HISS gives a threefold-coordinated Ga atom with one dangling bond and three As neighbours, near the interface between HfO2 and GaAs(110) (1.0 Å into the GaAs from interface 2, the lower (110) face of GaAs against HfO2, total charge 0, reaction: Ga• + HCl → Ga-Cl + H) (remark: one path at one site in one model; an end point may not be fully relaxed; not checked against measurements) a reaction energy from isolated reactants to isolated products of 0.75 eV.
r2SCAN+rVV10 predicts that a Si DB (back bonds: 2 Ge, 1 Si) near the HfO2/SiO2/Si0.75Ge0.25(001) interface (Si0.75Ge0.25 pseudomorphic to Si) (0.6 Å into the Si0.75Ge0.25 from interface 4, the lower (001) face of Si0.75Ge0.25 against SiO2, total charge 0, reaction: Si• + HCl → Si-Cl + H) (remark: one path at one site in one model; not checked against measurements) has a reaction energy from isolated reactants to isolated products of 1.11 eV.
LC-ωPBE gives a Si dangling bond (three C back bonds) near the interface of SiO2 with the polar faces of 4H-SiC (0.8 Å into the 4H-SiC from interface 1, the Si face, (0001), of 4H-SiC against SiO2, total charge 0, reaction: Si• + HF → Si-F + H) (remark: one path at one site in one model; not checked against measurements) a reaction energy from isolated reactants to isolated products of -0.06 eV.
RPBE predicts that an Ga3≡N• dangling bond near the Si3N4/polar GaN interfaces (1.0 Å into the GaN from interface 2, the N face, (000-1), of GaN against Si3N4, total charge 0, reaction: N• + H2 → N-H + H) (remark: one path at one site in one model; not checked against measurements) has a reaction energy from isolated reactants to isolated products of 0.82 eV.
RPBE gives a near-interface As dangling-bond trap with Al, Ga and In back bonds (one of each) for Al2O3 on As-terminated In0.5Ga0.5As(001) (1.1 Å into the In0.5Ga0.5As from interface 1, the upper As-terminated (001) face of In0.5Ga0.5As against Al2O3, total charge 0, reaction: As• + H2 → As-H + H) (remark: one path at one site in one model; not checked against measurements) a reaction energy from isolated reactants to isolated products of 2.02 eV.
HISS predicts that a Si dangling bond (backed by two Si and one O) near the interface of Al-doped HfO2/SiO2 on Si(001) (0.4 Å into the Si from interface 4, the lower (001) face of Si against SiO2, total charge 0, reaction: Si• + H2 → Si-H + H) (remark: one path at one site in one model; an end point may not be fully relaxed; the same calculation in HSE06 missed its lab check) has a reaction energy from isolated reactants to isolated products of 0.81 eV.
HISS gives three-coordinated Si defect (2 × N, 1 × O neighbors) near the interface of Si(001) with Si2N2O (3.4 Å into the amorphous Si2N2O from interface 2, total charge 0, reaction: Si• + H2 → Si-H + H) (remark: one path at one site in one model; an end point may not be fully relaxed; not checked against measurements) a reaction energy from isolated reactants to isolated products of 0.72 eV.
HISS gives a Ga dangling bond (backed by two As and one O) near the interface of Al2O3 on Ga-terminated GaAs(001) (0.5 Å into the GaAs from interface 2, the lower cation-terminated (001) face of GaAs against Al2O3, total charge 0, reaction: Ga• + HCl → Ga-Cl + H) (remark: one path at one site in one model; an end point may not be fully relaxed; may include a change elsewhere in the stack; not checked against measurements) a reaction energy from isolated reactants to isolated products of 0.71 eV.